Within DFT (PBEsol), Ba at the Y position in AlB2-type yttrium diboride (space group P6/mmm, hexagonal) (1/8 substitution) is found to have a mean density of states in a window of roughly ±0.4 eV centred on EF of 0.434 states/eV per atom.

Within DFT-LDA, a neutral missing Zr atom in ZrRhNiIn (space group F4̄3m, cubic) (32-atom simulation cell) is found to have a mean density of states in a window of roughly ±0.4 eV centred on EF of 0.782 states/eV per atom.

Within r²SCAN+SOC, Al at the B position in SrInB₂O₆ (space group R3̄, rhombohedral) (1/8 substitution) is found to have a mean density of states in a window of roughly ±0.4 eV centred on EF of 0.467 states/eV per atom.

N substituting for B in Nb3B2 (space group P4/mbm) (1 in 12) was studied in SCAN+rVV10, where its mean density of states in a window of roughly ±0.4 eV centred on EF equals 0.276 states/eV per atom.

Within r²SCAN+rVV10, Y₄FeGe₈ (space group Pmm2, orthorhombic) is found to have a mean density of states in a window of roughly ±0.4 eV centred on EF of 0.412 states/eV per atom, an electron spin polarization in an energy window around EF of -15.93 % and a maximum site-projected spin moment of 2.134 Bohr magnetons.

ordered Sn₀.₂₅Ge₀.₇₅ (space group R3̄m, rhombohedral) was studied in r2SCAN meta-GGA, where its mean density of states in a window of roughly ±0.4 eV centred on EF equals 0.050 states/eV per atom.

Within N12, Pb at the Ga position in MgGa₃ (space group Pm3̄m, cubic) (1/24 substitution) (remark: doubtful) is found to have a mean density of states in a window of roughly ±0.4 eV centred on EF of 0.400 states/eV per atom.

Te at the Se position in Ti₅Se₄ (space group I4/m, tetragonal) (1/12 substitution) was studied in HISS, where its mean density of states in a window of roughly ±0.4 eV centred on EF equals 0.481 states/eV per atom.

CoCrFeO₄ (space group Imma, orthorhombic) was studied in BEEF-vdW (remark: not the ground state), where its mean density of states in a window of roughly ±0.4 eV centred on EF equals 0.908 states/eV per atom, its electron spin polarization in an energy window around EF equals -21.01 % and its maximum site-projected spin moment equals 3.733 Bohr magnetons.

Within v2-sregTM, Ag substituting for Ru in Mo2RuAl5 (space group P4/mmm) (1 in 4) is found to have a mean density of states in a window of roughly ±0.4 eV centred on EF of 0.591 states/eV per atom.

Within DFT (PBEsol), a neutral missing Y atom in Y₂NiAl₈ (space group P4/mmm, tetragonal) (33-atom simulation cell) is found to have a mean density of states in a window of roughly ±0.4 eV centred on EF of 0.318 states/eV per atom.

Gd substituting for Hf in rock-salt HfN (space group Fm-3m) (1 in 16) was studied in r2SCAN meta-GGA, where its mean density of states in a window of roughly ±0.4 eV centred on EF equals 0.290 states/eV per atom, its electron spin polarization in an energy window around EF equals -1.55 %, its total spin magnetic moment of the cell equals 6.818 Bohr magnetons and its maximum site-projected spin moment equals 6.826 Bohr magnetons.

Within HSE06+D3(BJ), Nb substituting for W in Ta2WMoS8 (space group P-6m2) (1 in 4) is found to have a mean density of states in a window of roughly ±0.4 eV centred on EF of 0.301 states/eV per atom.

Ti₂Cr₂GaS₈ (space group Imm2, orthorhombic) was studied in MS0, where its mean density of states in a window of roughly ±0.4 eV centred on EF equals 0.086 states/eV per atom, its electron spin polarization in an energy window around EF equals 81.04 % and its maximum site-projected spin moment equals 2.850 Bohr magnetons.

TaNb₃V₂C₃ (space group P3m1, trigonal) was studied in HSE06 hybrid DFT, where its mean density of states in a window of roughly ±0.4 eV centred on EF equals 0.307 states/eV per atom.

A neutral missing Nb atom (site 1 of 5) in Nb₁₄ZnSn (space group P4/mmm, tetragonal) (32-atom simulation cell) was studied in HSE06 hybrid DFT, where its mean density of states in a window of roughly ±0.4 eV centred on EF equals 0.825 states/eV per atom.

Within r²SCAN+D3(BJ), Hf₅Zr₂N₂ (space group C2/m, monoclinic) is found to have a mean density of states in a window of roughly ±0.4 eV centred on EF of 0.805 states/eV per atom.

Within r²SCAN+SOC, Sc at the Zr position in C49 zirconium disilicide (25% Sc doping) (remark: doubtful: the average over energy may be far from the value at the Fermi level itself, and can even change the other way) is found to have a mean density of states in a window of roughly ±0.4 eV centred on EF of 0.184 states/eV per atom.

Within r2SCAN meta-GGA, Cu₂ZnO₃ (space group Pmmn, orthorhombic) is found to have a mean density of states in a window of roughly ±0.4 eV centred on EF of 0.329 states/eV per atom.

Within r2SCAN meta-GGA, Pt at the Pd position in RuPdP (space group F4̄3m, cubic) (1/8 substitution) is found to have a mean density of states in a window of roughly ±0.4 eV centred on EF of 0.422 states/eV per atom.

Within r²SCAN+SOC, Hg at the Al position in SrTiPt₂Al (space group I4̄m2, tetragonal) (1/5 substitution) is found to have a mean density of states in a window of roughly ±0.4 eV centred on EF of 0.809 states/eV per atom.

Within vdW-DF3-opt2, Sb at the Ir position in Nb₃Ir (space group Pm3̄n, cubic) (1/8 substitution) is found to have a mean density of states in a window of roughly ±0.4 eV centred on EF of 0.827 states/eV per atom.

PdFe₃CuNi₂ (space group P1, triclinic) was studied in r2SCAN meta-GGA, where its mean density of states in a window of roughly ±0.4 eV centred on EF equals 0.685 states/eV per atom, its electron spin polarization in an energy window around EF equals -60.55 %, its maximum site-projected spin moment equals 3.096 Bohr magnetons and its energy of mixing ΔE_mix (reference states: PdCu₄Ni₂ and PdFe₄Ni₂, both in space group P1̄) equals -2.709 meV/atom.

Within DFT-LDA, In at the Pd position in Co₃Pd₂ (space group P6₃/mmc, hexagonal) (25% In doping) is found to have a mean density of states in a window of roughly ±0.4 eV centred on EF of 1.129 states/eV per atom, an electron spin polarization in an energy window around EF of -63.03 %, a total spin magnetic moment of the cell of 11.1 Bohr magnetons and a maximum site-projected spin moment of 1.909 Bohr magnetons.

Within TM, neutral antisite Ti on the Al sublattice in Ti₃Cu₂Al (space group P4/mmm, tetragonal) (24-atom simulation cell) is found to have a mean density of states in a window of roughly ±0.4 eV centred on EF of 1.143 states/eV per atom.

Within TASK, Sb at the Au position in Pd₂AuSe₃ (space group P3̄m1, trigonal) (1/6 substitution) is found to have a mean density of states in a window of roughly ±0.4 eV centred on EF of 0.225 states/eV per atom.

Within r²SCAN+rVV10, ScCr₆Ge₆ (space group P6/mmm, hexagonal) is found to have a mean density of states in a window of roughly ±0.4 eV centred on EF of 0.676 states/eV per atom.

TiTe3 (space group P-1) was studied in HSE06+D3(BJ), where its mean density of states in a window of roughly ±0.4 eV centred on EF equals 0.282 states/eV per atom.

Within optB88-vdW, SrPtZn (space group P-6m2) is found to have a mean density of states in a window of roughly ±0.4 eV centred on EF of 0.378 states/eV per atom.

Within MS0, Ca₂Ga₆SiGe (space group Amm2, orthorhombic) is found to have a mean density of states in a window of roughly ±0.4 eV centred on EF of 0.270 states/eV per atom.

Within r2SCAN meta-GGA, V₃WAl₂C₂ (space group P3m1, trigonal) is found to have a mean density of states in a window of roughly ±0.4 eV centred on EF of 0.552 states/eV per atom.

Ag at the Pt position in Y₂Pt (space group Pnma, orthorhombic) (1/8 substitution) was studied in OFR2, where its mean density of states in a window of roughly ±0.4 eV centred on EF equals 0.953 states/eV per atom.